## tetragonal CaMnAs (P4/nmm)
DFT-PBE results
largest atomic moment: 2.92 μB
magnetisation: 0.00 T
size of the spin polarisation at Fermi level: 0.0 %
lead of parallel spins over the best other order: -69 meV per magnetic atom

## rhombohedral TiVMo2O6 (R3)
r2SCAN+U+rVV10 results
largest atomic moment: 2.01 μB
magnetisation: 0.31 T
lead of parallel spins over the best other order: -213.7 meV per magnetic atom

## tetragonal Rb2NaGdCl6 (I4/m)
r2SCAN+rVV10 results
remark: the magnetic order is undecided
largest atomic moment: 6.94 μB
magnetisation: 0.28 T
lead of parallel spins over the best other order: 0.0 meV per magnetic atom

## rhombohedral MnPtF6 (R-3)
hybrid DFT (HSE06) results
largest atomic moment: 4.25 μB
magnetisation: 0.00 T
lead of parallel spins over the best other order: -5 meV per magnetic atom

## tetragonal Na2MnSnS4 (I-4)
DFT (r2SCAN) results
largest atomic moment: 4.19 μB
magnetisation: 0.00 T
lead of parallel spins over the best other order: -7 meV per magnetic atom

## cubic Ta2Co3OsBe2 (Pn-3m)
DFT (r2SCAN) results
largest atomic moment: 1.14 μB
magnetisation: 0.00 T
size of the spin polarisation at Fermi level: 0.0 %
lead of parallel spins over the best other order: -32 meV per magnetic atom

## hexagonal Mn4PbBi3 (P63/mmc)
DFT (r2SCAN) results
largest atomic moment: 4.11 μB
magnetisation: 0.92 T
size of the spin polarisation at Fermi level: 31 %
lead of parallel spins over the best other order: 134 meV per magnetic atom

## rhombohedral HfTiCoH4 (R3m)
r2SCANh results
largest atomic moment: 1.35 μB
magnetisation: 0.54 T

## Ti2VN3 (I4/mmm)
DFT (r2SCAN) results
largest atomic moment: 1.45 μB
magnetisation: 0.00 T
size of the spin polarisation at Fermi level: 0.0 %
lead of parallel spins over the best other order: -106 meV per magnetic atom

## LiFeIn2O5 (P3m1)
r2SCAN+U results
largest atomic moment: 3.79 μB
magnetisation: 0.00 T
lead of parallel spins over the best other order: -225 meV per magnetic atom

## tetragonal K2CrBr4 (P4/mmm)
r2SCAN+rVV10 results
largest atomic moment: 3.47 μB
magnetisation: 0.00 T
lead of parallel spins over the best other order: -25 meV per magnetic atom

## RbMo2Br4Cl3 (C2)
r2SCAN+rVV10 results
largest atomic moment: 2.08 μB
magnetisation: 0.25 T

## BaAlNpN3 (Cmcm)
DFT (r2SCAN) results
largest atomic moment: 2.64 μB
magnetisation: 0.00 T
lead of parallel spins over the best other order: -1 meV per magnetic atom

## tetragonal EuNi2P2 (I4/mmm)
DFT-PBE results
largest atomic moment: 6.56 μB
magnetisation: 0.00 T
size of the spin polarisation at Fermi level: 0.0 %
lead of parallel spins over the best other order: -15 meV per magnetic atom

## tetragonal Cs2HgNiCl6 (I4/mmm)
DFT (r2SCAN) results
largest atomic moment: 1.56 μB
magnetisation: 0.00 T
lead of parallel spins over the best other order: -61 meV per magnetic atom

## rhombohedral NiMnFe2O6 (R3)
DFT-PBE results
largest atomic moment: 3.46 μB
magnetisation: 0.59 T
lead of parallel spins over the best other order: -106 meV per magnetic atom

## orthorhombic MnSbF8 (Pbam)
r2SCAN+U+rVV10 results
largest atomic moment: 3.17 μB
magnetisation: 0.00 T
lead of parallel spins over the best other order: -2 meV per magnetic atom

## monoclinic Li2ReO3 (C2/m)
DFT (r2SCAN) results
largest atomic moment: 0.61 μB
magnetisation: 0.00 T
lead of parallel spins over the best other order: -86 meV per magnetic atom

## tetragonal Ba2Cu2MnO2Te2 (I4/mmm)
DFT (r2SCAN) results
largest atomic moment: 4.07 μB
magnetisation: 0.00 T
lead of parallel spins over the best other order: -42.5 meV per magnetic atom

## tetragonal BaMnFeAs2 (I-4m2)
DFT-PBEsol results
largest atomic moment: 2.64 μB
magnetisation: 0.14 T
size of the spin polarisation at Fermi level: 40 %

## rhombohedral RbYbSe2 (R-3m)
DFT (r2SCAN) results
largest atomic moment: 0.67 μB
magnetisation: 0.00 T
size of the spin polarisation at Fermi level: 0.0 %
lead of parallel spins over the best other order: -3 meV per magnetic atom

## MnFe2NbO6 (P1)
DFT (r2SCAN) results
largest atomic moment: 3.93 μB
magnetisation: 0.43 T
lead of parallel spins over the best other order: -144.9 meV per magnetic atom

## monoclinic Fe2O(AsO4) (C2/c)
hybrid DFT (HSE06) results
largest atomic moment: 3.99 μB
magnetisation: 0.00 T
lead of parallel spins over the best other order: -50 meV per magnetic atom

## AuCu3-type PuPt3
DFT (r2SCAN) results
largest atomic moment: 4.34 μB
magnetisation: 0.72 T
size of the spin polarisation at Fermi level: 91 %
lead of parallel spins over the best other order: 141 meV per magnetic atom